CeMg2Rh in Cmcm, (111) surface | r2SCAN | specific surface energy: 1.21 J/m2